DFT results

[HISS] a Si dangling bond (backed by two Si and one O) with added H near the interface of Al2O3 on Si(001), 0.6 Å into the Si from interface 2, the lower (001) face of Si against Al2O3 (remark: one site in one model; a lower structure may be missing; the same calculation in HSE06 missed its lab check): passivation energy E_pass vs. molecular H2 (EF = Ev + Eg/2 of Si, exothermic if negative) = -1.31 eV
[r2SCAN] amorphous indium gallium zinc oxide with an atomic ratio of In:Ga:Zn = 1:1:2, O atom (bonded to 1 In, 1 Ga and 1 Zn; 2.34 Å from the defect) at interstitial H (charge -1; as H on metal; nearest metals Ga at 1.6 Å, Zn at 1.9 Å, Zn at 2.3 Å, In at 3.0 Å and Zn at 3.2 Å) (remark: such values missed their lab check; a learned potential made the glass; usually not the lowest form at this charge; includes a lasting rearrangement of the glass): ¹⁷O C_Q = 6.31 MHz, quadrupolar asymmetry parameter ηQ = 0.11
[rev-vdW-DF2//r2SCAN+rVV10] clean TiN (100) facet, reaction [C6H6N]* + Ru(PhEt)(Et-chd) → [C6H6N]Ru(PhEt)* + Et-chd (Ru(PhEt)(Et-chd) = (1-ethyl-1,4-cyclohexadiene)(ethylbenzene)ruthenium) at a full inhibitor layer of aniline (bound by aniline → C6H6N* + ½ H2; 4.5 per nm²), 1.78 nm² cell (remark: not checked against measurements; from a constrained structure, not a true saddle; its electronic state is in doubt): ETS − E(separated reactants) = 6.00 eV, ΔE‡ (from the adsorbed state) = 6.52 eV
[TASK on r2SCAN geometries] 3C-SiC (F-43m) with Te on 1.56% of the Si sites (7.6×10²⁰ cm⁻³), periodic array of neutral dopants, at the undoped r2SCAN lattice, no spin-orbit coupling (remark: the same calculation in HSE06 missed its lab check): rigid-band conductivity effective mass of the pure host at the same free-electron density = 0.348 m_0, unscreened plasma energy Ep for an equal density of conduction electrons in the frozen band structure of the undoped crystal = 2.45 eV
[LDA] polar orthorhombic (Pca21) HfO2 with Si on 6.25% of the cation sites, (111) film at +1% biaxial strain, one quasi-random Hf30Si2O64 cell (remark: not checked against measurements): a-axis length = 5.239 Å, lattice constant b = 4.956 Å, lattice constant c = 4.974 Å
[RPBE//rev-vdW-DF2] adsorbed HfBr on the silicon-terminated (210) surface of HfSi (indexed with b < c < a) (remark: the same calculation in rev-vdW-DF2 missed its lab check): formation energy w.r.t. Hf(s) + HBr(g) + H2(g) = -0.94 eV
[rev-vdW-DF2] cyclo[CH2CH2CH2CH2CH2]* → cyclo[CH2CH2CH2CH2CH]* + H* on Si-terminated C54-TiSi2(111): dTS(C-H), breaking bond = 1.80 Å, magnitude of the imaginary frequency at the transition state in the rigid-slab approximation = 214 cm^-1, total net Bader charge of the adsorbed species in the TS geometry = -0.66 e, zero-point energy correction to the forward activation energy = -0.15 eV
[r2SCAN+rVV10] bulk MgF2 in P42/mnm, etch reaction MgF2(s) + 2 Hhfac(g) → Mg(hfac)2(g) + 2 HF(g): energy change of the overall reaction per etched atom = 2.48 eV
[transition-state theory on rev-vdW-DF2//r2SCAN+rVV10] clean Cu(111) surface, reaction benzotriazole → C6H4N3* + H* (by N-H scission), 0.88 nm² cell, gas at 10 Pa (remark: this method missed its lab check on sticking probabilities): Arrhenius parameter Ea for the rate constant from the adsorbed state at 250 °C = 0.63 eV, log10(k/s⁻¹) from the adsorbed state at 250 °C = 7.0, log10 of the backward rate constant (s⁻¹) at 250 °C = 4.8, decadic logarithm of the reaction probability per incident molecule at 250 °C = -3.7
[PBEsol on r2SCAN geometries] cubic NiAl in Pm-3m, cubic, tungsten diffusion by exchange with a vacancy, on Al's site, paired with a vacancy of Al (remark: not checked against measurements; activation energies built on it missed their lab check): Em (3D) = 2.68 eV, maximum saddle-point energy of the dopant-moving jumps, with the lowest dopant–vacancy pair as zero = 2.68 eV
[B2GP-PLYP-D3(BJ)//ωB97X-D3(BJ)] gaseous SiH2(CO), name: carbonyldihydridosilicon (remark: not checked against measurements): vertical IE = 8.87 eV, AIE = 8.33 eV, adiabatic electron affinity (EA_a) = 0.49 eV, vertical detachment energy of the anion = 1.24 eV
[B3LYP-D4/C-PCM] first intermediate in the aqueous cleavage of the Hf-O bond of Hf(OH)3-OAl(OH)2(H2O) (a cluster model of doped or mixed HfO2) by H3PO4, 3 further explicit waters, etchant at 1 mol/L, a path on which the metal first binds the new group; at this point: with the bond whole and a new group other than water on the metal: Hf–O distance to the leaving group = 2.167 Å
[r2SCAN] vacant O site near the boundary between non-crystalline ZrO2 and non-crystalline Al2O3, 0.3 Å into the amorphous Al2O3 from interface 2, at a site bonded to 1 Al + 2 Zr (remark: one site in one model; one charge is only metastable; the defect moves or rebonds away from this site; not converged with the cell's size; a lower structure may be missing; the same calculation in HSE06 missed its lab check): E(+2/+1) − EV, with EV of amorphous ZrO2 = 4.98 eV
[transition-state theory on HSE06-D3(BJ)//r2SCAN+rVV10] methylated amorphous SiO2 with 2.8 Si-CH3/nm² and 1.4 OH/nm² (model of SiOCH), reaction OH* + PhSH → SPh* + H2O (PhSH = benzenethiol), 1.45 nm² cell, gas at 10 Pa (remark: r2SCAN+rVV10 missed its lab check on sticking probabilities; one patch of a glass that a learned potential made; the slab may have a lower form): Arrhenius parameter Ea for the rate constant from the adsorbed state at 250 °C = 1.85 eV, log10(k/s⁻¹) from the adsorbed state at 250 °C = -6.1, log10 of the backward rate constant (s⁻¹) at 250 °C = 3.1, decadic logarithm of the reaction probability per incident molecule at 250 °C = -14.8
[r2SCAN] interstitial O in non-crystalline Ga-Zn oxide of metal ratio Ga:Zn = 1:2, at a site where it rests at charge 0 as a peroxide ion, with O bonded to Ga at 1.89 Å, Zn at 1.98 Å, and O bonded to Zn at 1.96 Å, Zn at 1.98 Å, Fermi level at the conduction band minimum, against ½O2 (remark: a learned potential made the glass; not checked against measurements, and a related check on crystals missed; a single hole may be bound too weakly; one site in one model): E_f (q = -1) = -0.60 eV
[r2SCAN+rVV10] antipolar orthorhombic (Pbca) Hf0.5Zr0.5O2 with Si on 6.25% of the cation sites, clamped to the polar phase's (111) plane at +1% biaxial strain, in its own lowest orientation, one quasi-random Hf15Zr15Si2O64 cell: mean atomic charge of Si from Bader analysis = 3.27 e, mean atomic charge of Hf from Bader analysis = 2.73 e, mean atomic charge of Zr from Bader analysis = 2.69 e, mean atomic charge of O from Bader analysis = -1.37 e